First-principles data

DFT-PBE gives cubic BiCoZr in F-43m, no. 216 (-1.5% uniaxial strain along [001]) (remark: without LO-TO splitting) a highest zone-center phonon of 219 cm⁻¹.
PW91 gives a nanosheet of CdI2 (cadmium diiodide) a calculated band gap of 2.45 eV.
DFT-HSE06 predicts that a nanosheet of GeSe (germanium(II) selenide) (+1% uniaxial strain in its plane, at right angles to a shortest lattice vector) has a calculated smallest direct gap of 1.305 eV.
HSE06@PBE predicts that thortveitite-type cadmium diarsenate (+1.5% biaxial strain in the (001) plane, other dimensions held) has a calculated band gap of 3.12 eV.
DFT-PBEsol predicts that La2Pd2Pb in P4/mbm has a density of states within about 0.2 eV of the Fermi level of 0.646 states/eV per atom.
DFT-PBE gives a nanosheet of Bi2Te2Se a lattice constant a of 4.349 Å, a mean distance to the nearest neighbour of 3.045 Å, a height between the outermost atoms of 7.439 Å, a shortest distance from Bi to its first shell of neighbours of 2.906 Å and a longest distance from Bi to its first shell of neighbours of 3.278 Å.
DFT-PBEsol predicts that fluorite-type CoSi2 in Fm-3m has a lowest optical phonon at the zone centre (negative if imaginary) of 340.9 cm⁻¹.
AM05 gives Pt5TlSi in P4/mmm (+2.25% biaxial strain in the (001) plane) a calculated band gap of 0.00 eV.
DFT-HSE06 predicts that Zn4S3Se in P3m1 has a calculated band gap of 2.85 eV.
DFT (LDA) gives Ga2PSb in P3m1 (on the lattice of Ga2AsSb) a density of states at the Fermi level of 0.081 states/eV per atom.
DFT-PBEsol gives trigonal Ga2B2N3P in P3m1, no. 156 a hole mass (harmonic mean over directions) of 0.400 m_e.
GFN1-xTB (tight binding) gives wurtzite Si0.5Ge0.5 in P6_3mc, no. 186 a bulk modulus of 76 GPa.
DFT-PBE predicts that Cu4In3Sn in Pmm2 (-1.2% uniaxial strain along [001]) (remark: doubtful) has an energy relative to the unstrained cell of 0.866 meV/atom.
DFT-r2SCAN predicts that In3As2Sb in P1 (+2.25% biaxial strain in the (010) plane) has a volume of 31.6 Å³ per atom.
DFT-PBEsol gives hexagonal Ru6MoTi in P-6m2, no. 187 (-0.8% biaxial strain in the (11-20) plane) a volume of 13.7 Å³ per atom.
DFT-PBEsol gives cubic ScInNa2F6 in Fm-3m, no. 225 a hole mass (harmonic mean over directions) of 0.926 m_e.